Calculated properties

At the level of a mean-field microkinetic model on r2SCAN+rVV10//rev-vdW-DF2 (worse than guessing on published processes), Ni2Al3 thermal ALD (Ni(PF3)4/purge/Al(CH3CH(CH2)CH3)3/purge) on Al-terminated Ni2Al3(10-11) (doses: 10 Pa for 2 s then 100 Pa for 10 s, with 5 s purges) (remark: this model missed its lab check; the cycles deposit an excess of the co-reactant's metal; the co-reactant alone keeps depositing its own metal; not yet steady) shows a net per-cycle Al growth at 100 °C of 18 atoms/nm² and a net per-cycle Ni growth at 100 °C of 0.00 atoms/nm². According to RPBE on r2SCAN geometries, Pd in an interstitial position in MoP [P-6m2] (remark: not checked against measurements) has a dissolution energy of Pd, referenced to bulk Pd of 4.93 eV. At the r²SCAN level, interstitial O adjacent to Al at the Ga position in ZnGaInO4 [P2/m] (Ga and Zn ordered in rows, charge -2, C1 symmetry, local vibrational mode: the highest of 3 found about its light atoms) (remark: its lab check passed, but had no case like this; the structure may be metastable in r2SCAN) shows a vibrational frequency in the harmonic approximation of 827 cm⁻¹, a ¹⁸O-labelled mode wavenumber in the harmonic approximation (label replacing the ¹⁶O of the defect) of 825 cm⁻¹ and an ω_harm (¹⁶O→¹⁸O, one O at 1.75 Å from defect Al) of 800 cm⁻¹. At the r²SCAN level, an O atom (bonded to 3 Ga; 3.81 Å from the defect) at an O vacancy (charge +2; the missing O was bonded to 2 Ga and 1 Zn; nearest metals Zn at 2.6 Å, Zn at 3.0 Å, Ga at 3.1 Å, Ga at 3.2 Å and Ga at 3.6 Å) in gallium zinc oxide (amorphous, 2 Ga per 1 Zn) (remark: such values missed their lab check; a learned potential made the glass) shows a ¹⁷O quadrupole coupling constant (C_Q) of 5.32 MHz and an electric-field-gradient (EFG) asymmetry η of 0.79. According to PBE0-D3(BJ) on r2SCAN+rVV10 geometries, the reaction Sn-O + CH3OH → Sn-OCH3 + H-O of one molecule with one Sn-O bond in glassy SnO2 (at a typical 2.11 Å bond making Sn–O–Sn angles of 104° and 104°, target Sn bonded to 6 O, leaving O to 3 Sn) (remark: a learned potential made the glass) has a theoretical Γ-point band gap of the cell before the molecule is introduced of 3.02 eV. At the r2SCAN ΔSCF on HSE06 geometries level, a Zn atom (bonded to 4 O at 1.93 to 2.02 Å; 3.1 Å from the defect's centre; 0.5 Å into the amorphous In3GaZn2O8 from the interface) at an O vacancy with added NH (charge +6; 0.6 Å into the amorphous In3GaZn2O8 from the interface) in a stack of amorphous Al2O3 on an amorphous In3GaZn2O8 substrate (remark: atoms' shifts narrowly missed their lab check; one small model of the interface; includes a wider rearrangement of the stack; an unsure alignment; atoms move off their sites; the passivant doesn't stay bonded at the defect) shows a core-level shift (CLS) of Zn 2p from its mean binding energy inside the pristine (defect-free) amorphous In3GaZn2O8 of 1.87 eV. At the ωB97M-V/SMD//B3LYP-D4 with 12 explicit outer waters level, [Ce(C5H8NO2)(H2O)7]2+ in water (tricapped trigonal prismatic, doublet, ligand bound by 1 amine N and 1 carboxyl O; ligand, in any protonation state: L-prolinate) shows an intrinsic atomic orbital charge summed over the explicit outer waters of 0.45 e. At the r2SCAN+rVV10 level, a parallel bilayer of GeI2 in AbC AbC stacking (sites lettered from the bottom, anions in capitals) shows an interlayer gap Δz between the interfacial atomic planes of 3.422 Å, a rigid-layer shear mode frequency of 12.6 cm⁻¹ and an out-of-plane rigid-layer mode frequency of 24.6 cm⁻¹. According to r2SCAN+rVV10, trisilylamine adsorbed on Ge(100)-(2×1), with one Cl on each dimer atom (adsorbed as the whole molecule, 0.78 per square nanometre) (remark: at best metastable, as a reacted form is lower in r2SCAN+rVV10) has a deformation energy of the surface of 0.07 eV, an adsorbate preparation energy of 0.03 eV, an interaction energy of the strained adsorbate and surface in the distortion/interaction analysis of -0.45 eV and an E_ads,nl (nonlocal dispersion part of the adsorption energy) of -0.31 eV. According to r2SCAN+rVV10, the etch step (*N)2(*NH)Si(NH2) + HF(g) + NH3(g) → (*N)(*NH)SiF(NH2) + *NH + NH3(g) (HF breaking the Si-N back bond (to *N), with NH3 as the proton's relay) on β-Si3N4(0001) surface with 6.0 NH2 and 6.0 NH groups per nm² (surface area of 1.50 nm² per cell) (remark: this method missed its lab check on barriers) has a reverse activation energy from an intermediate of 0.32 eV. At the RPBE-D3//r2SCAN+rVV10 level, adsorbed B2H6 on hydroxylated bixbyite-type In2O3(111), 3.4 bridging OH/nm² (coverage 0.56 per nm², reacted: split into 2 × BH2 (on O) and H2 (unbound), 4 B-H bonds opened and 1 H-H bond formed) (remark: not checked against measurements; electrons probably enter the slab's conduction band, so it's sensitive to the cell and method; other products may be lower) shows a reactive chemisorption energy, gas-phase reference (negative = exothermic) of -1.16 eV. According to DD-RSH-CAM, Gd at the Y position in yttrium aluminum garnet (Al5Y3O12) has a nearest-neighbour distance d_NN of Gd (neighbour: O), charge 0 of 2.34 Å and a displacement of Gd from the lattice site in charge state 0 of 0.00 Å. At the PBEsol on HSE06 geometries level, Mn at the Ti position in anatase TiO2 (charge +1, spin 2, about Cs symmetry, nucleus: O with 1 Mn at 1.84 Å and 2 Ti at 1.95 to 1.99 Å, 1.84 Å from the atom with the most spin) (remark: a lower, rearranged state exists; a state with opposed spins is lower; the ground state is unsure; not a gapped ground state in this method) shows an a_iso(¹⁷O) of 0.98 MHz, a ¹⁷O anisotropic hfi parameter (A∥ − a)/2 of 2.29 MHz, an oxygen-17 quadrupole coupling constant (QCC) of -3.31 MHz and a ∫(ρ↑ − ρ↓) dV over the atom's Voronoi cell of 0.055 electrons. According to binary-encounter-Bethe (BEB) theory on Hartree-Fock orbitals with an ωB97M-V threshold, gaseous Rh(hfac)(cod) (name: (1,5-cyclooctadiene)(hexafluoroacetylacetonato)rhodium) (remark: not checked against measurements) has a total EI cross section (8 eV) of 0.0320 Å² and a total EI cross section (10 eV) of 0.349 Å². According to PBEsol on rescaled r2SCAN geometries, a freestanding 0.63-nm-thick (10-11)-oriented thin film of Re [P6_3/mmc] (6 atomic layers thick, both Re surface layers 0.35 Å above the subsurface layer as cut, current in the [11-2-3] direction at 300 K) (remark: not checked against measurements) has a G_ball/W of 7.53 G₀/nm, a ballistic conductance per unit cross-sectional area of 0.926 ×10¹⁵ S/m², a ballistic conductance per unit area normalised by its bulk value of 0.650 and a conductivity relative to bulk at the same constant relaxation time of 0.293. According to HSE06 on r2SCAN geometries, an O atom (bonded to 1 In, 1 Ga and 2 Zn; 3.21 Å from the defect) at an O vacancy holding one H (charge +1; as H on metal; the missing O was bonded to 2 In and 2 Zn; nearest metals Zn at 1.9 Å, Zn at 2.0 Å, In at 2.2 Å, In at 2.4 Å and Ga at 3.3 Å) in amorphous InGaZnO_x (In/Ga/Zn molar ratio 5/1/3) (remark: such values missed their lab check; a learned potential made the glass) has a ¹⁷O quadrupole coupling constant (C_Q) of -1.93 MHz.